Calculated properties

K6MgSi8 in R-3c, #167 was studied in r2SCAN, where its enthalpy of formation equals -0.09 eV/atom.

Within r2SCAN, Zr5MnPb3 in P63/mcm is found to have an enthalpy of formation of -0.29 eV/atom.

Within PBEsol, Ag2C2KNaO6 in Cm, #8 is found to have an enthalpy of formation of -1.29 eV/atom.

CrO4Ru in P2/c, #13 was studied in PBE+U, where its enthalpy of formation equals -1.71 eV/atom.

Within r²SCAN+rVV10, Cs2CuCl4 in Pnma is found to have an enthalpy of formation of -1.72 eV/atom.

Cs2Au2BrCl5 in Cmmm was studied in r²SCAN+rVV10, where its enthalpy of formation equals -1.27 eV/atom.

Within r2SCAN, lanthanum aluminate in I4/mcm, #140 is found to have an enthalpy of formation of -3.62 eV/atom. Experimentally, La2Al2O6 (R-3c) has a formation enthalpy of -3588 kJ/mol (298 K).

Within r2SCAN, SrEuPt2 in Cmcm is found to have an enthalpy of formation of -0.90 eV/atom.

Cl6CrW in P312, #149 was studied in r²SCAN+U, where its enthalpy of formation equals -1.24 eV/atom.

Within r²SCAN+U, rubidium nickel chloride in Pm-3m, #221 is found to have an enthalpy of formation of -1.50 eV/atom.

NaNiMnO4 in R-3m was studied in r2SCAN, where its enthalpy of formation equals -1.55 eV/atom.

Within r2SCAN, rubidium sesquioxide in Fdd2, #43 is found to have an enthalpy of formation of -1.01 eV/atom. In experiments on Rb2O3 (I-43d), the formation enthalpy is -527 kJ/mol (298.15 K).

Within r²SCAN+U, CrFe2Na3O6 in C2/m, #12 is found to have an enthalpy of formation of -1.96 eV/atom.

Bi2Ni5O12 in C2/m, #12 was studied in r²SCAN+rVV10, where its enthalpy of formation equals -1.10 eV/atom.

Within r²SCAN+rVV10, B2CPrPt2 in I4/mmm, #139 is found to have an enthalpy of formation of -0.70 eV/atom.

rock-salt SeZr in Fm-3m, #225 was studied in r²SCAN+rVV10, where its enthalpy of formation equals -1.20 eV/atom.